Computed values

formula  system  functional  remark  abs(E_vac(top face) − E_vac(bottom face)) [eV]
unsupported 5-cation-layer HfO2 (101) slab cleaved from the tetragonal P42/nmc phase  orientation given for a 3.6 × 3.6 × 5.2 Å bulk cell, each surface carrying 4 adsorbed HF per 45 Å²  PBEsol on r2SCAN+rVV10 geometries  not checked against measurements; it may have no barrier to the lower form; sensitive to the arrangement of H; only metastable  0.05
a free-standing (-101) film of 8 cation layers cut from monoclinic (P21/c) ZrO2  with 1 NH3 taken up on each face per 35 Å² cell  LDA on r2SCAN+rVV10 geometries  not checked against measurements; sensitive to the arrangement of H  0.01
polar o-phase (Pca21) Hf0.5Zr0.5O2 (110) film with 8 layers of metal ions and vacuum on both sides  c-axis polarization, alternating hafnium and zirconium planes, HF uptake of 1 per 37 Å² per side  r2SCAN on r2SCAN+rVV10 geometries  not checked against measurements; sensitive to the arrangement of H  0.00